Formula; Space group; Case; Theory; Remark; Result; experimental value
hexagonal Co2Al5; P6_3/mmc; Mn substituting for Co (MnCo) (6-fold site), 1 in 8; vdW-DF-C09; doubtful: it includes the strain energy of another functional's geometry; substitution energy 1.7 eV; -
tetragonal WO3; P4/ncc; Au substituting for W (AuW), 1 in 8; r2SCAN+rVV10; -; "net μ_spin per cell 1 Bohr magnetons; highest spin magnetic moment among all atomic sites 0.570 Bohr magnetons"; -
triclinic RbAg3Br6; P1; -; r2SCAN; -; "calculated max. energy gap near E_F 2.266 eV; calculated energy gap between occupied and unoccupied states 0.071 eV"; -
Mg2Zr4CN; P-3m1; neutral N vacancy, 32-atom cell; r2SCAN; -; N(E) within ~0.4 eV of E_F 0.633 states/eV per atom; -
L12-ordered CoPt3; -; -; PBEsol; -; "N(E) within ~0.4 eV of E_F 1.325 states/eV per atom; spin polarisation in the vicinity of the Fermi level -42.08 %; highest spin magnetic moment among all atomic sites 1.943 Bohr magnetons"; ordered moment = 1.64 μB (Cu3Au type, for Co, atomically ordered)
orthorhombic LiCN; Pnma; (1 1 0) face, 10.1 Å film; LAK; doubtful: it includes the strain energy of another functional's geometry; surface formation energy 0.3 J/m^2; -
orthorhombic ordered In0.2Ga0.2Al0.6P; Imm2; (1 0 0) face, 7.8 Å film; SCAN+rVV10; doubtful: it includes the strain energy of another functional's geometry; surface formation energy 1.0 J/m^2; -
orthorhombic TiNb3Co4Cu2; Amm2; -; HSE06; doubtful: the cell and its end members may not have kept one structure; excess enthalpy over a mechanical mixture of P4/mbm Ti2Co2Cu and P4/mbm Nb2Co2Cu 12.71 meV per atom; -
monoclinic NaGaAs; C2/m; neutral Ga vacancy (VGa), 36-atom cell; PBEsol; doubtful; "net μ_spin per cell 0.165 Bohr magnetons; highest spin magnetic moment among all atomic sites 0.031 Bohr magnetons"; -
monoclinic Sr5AgO6; C2/m; -; r2SCAN; -; "a 6.349 Å; unit-cell edge length b 10.63 Å; c-axis length 6.345 Å"; -
rhombohedral ordered Ga0.125Al0.875As0.5Sb0.5; R3m; neutral As vacancy (VAs) (site 1 of 4), 48-atom cell; r2SCAN; -; "average nearest-neighbor outward relaxation at the defect site -0.152 Å; largest displacement of a host atom 0.531 Å"; -
TiS2; I41/amd; In substituting for Ti, 1 in 8; PBEsol; -; substitution energy 3.7 eV; -
monoclinic Pd7In3; C2/m; -; MACE-MPA-0 (machine-learned potential); -; "G_VRH 42.84 GPa; VRH Young's modulus 115.2 GPa; isotropic Poisson ratio (VRH) 0.345; polycrystalline longitudinal elastic wave velocity v_l 4.109 km s⁻¹; isotropic aggregate V_S 2.000 km s⁻¹; Θ_D (elastic) 260.7 K"; -
Ba2CdBi2; Cmc21; (100) surface, 7.5 Å film; PBEsol; -; surface formation energy 0.7 J/m^2; -
tetragonal MoPt4; I4/m; (1 0 0) face, 15.5 Å film; r2SCAN; -; WF 5.3 eV; -
tetragonal Sr3Pt4Zn4; I-42m; neutral Pt vacancy (VPt), 33-atom cell, from the pure elements; BEEF-vdW; doubtful: it includes the strain energy of another functional's geometry; defect formation enthalpy ΔH_f 1.2 eV; -